First-principles data

Cu4Y2P5 (I4/mmm) by r²SCAN → mass per unit volume 5.54 g/cm³
anglesite (lead sulphate) by r²SCAN → mass per unit volume 6.30 g/cm³; vs expt.: density = 6.323 g/cm³ (anglesite)
Pt4La2As3P (P-4m2) by r²SCAN → mass per unit volume 11.3 g/cm³
Zn2Au3Ag (Cmmm) by r²SCAN (remark: elastically unstable) → mass per unit volume 14.1 g/cm³
Bi2CuSr (P4/nmm) by r²SCAN+rVV10 → mass per unit volume 8.56 g/cm³
Sr2Mg(BO3)2 (R-3m) by r²SCAN → mass per unit volume 4.25 g/cm³
NiZrGeAs (P4/nmm) by r²SCAN → mass per unit volume 7.68 g/cm³
C12H12Cu2N2O10 (P-1) by r²SCAN+rVV10 → mass per unit volume 2.35 g/cm³
Mg2SbO6As (Cmcm) by r²SCAN → mass per unit volume 4.37 g/cm³
BiIr4La2Sb3 (P-4m2) by r²SCAN → mass per unit volume 12 g/cm³
Mg(ClO4)2·2H2O (C2/m) by r²SCAN+rVV10 → mass per unit volume 2.37 g/cm³
PtC4N2H16Cl6 (Immm) by r²SCAN+rVV10 → mass per unit volume 2.17 g/cm³
Sn9In2Ba (R-3m) by r²SCAN → mass per unit volume 6.48 g/cm³
SnBiF5 (C2/c) by r²SCAN → mass per unit volume 5.01 g/cm³
FeLiAs2O7 (C2) by r²SCAN+U → mass per unit volume 4.19 g/cm³
RhCa8 (Fm-3m) by r²SCAN → mass per unit volume 2.00 g/cm³
Ba2Pt4InSn3 (P-4m2) by r²SCAN → mass per unit volume 10.4 g/cm³
TiNiCa2O6 (R-3) by r²SCAN+U → mass per unit volume 4.47 g/cm³
PtLa6Te2 (P-62m) by r²SCAN+rVV10 → mass per unit volume 7.68 g/cm³
PbBeF4 (Pnma) by r²SCAN+rVV10 → mass per unit volume 5.95 g/cm³
magnesium selenide (R-3m) by r²SCAN+rVV10 (remark: elastically unstable) → mass per unit volume 2.95 g/cm³; vs expt.: MgSe (phase not stated): density = 4.21 g/cm³
GaCu2AsSe4 (I-42m) by r²SCAN (remark: elastically unstable) → mass per unit volume 5.29 g/cm³
Ag2GeF8 (C2/m) by r²SCAN+rVV10 → mass per unit volume 5.18 g/cm³
FeNiMg6O8 (Pmmm) by r²SCAN+U → mass per unit volume 4.29 g/cm³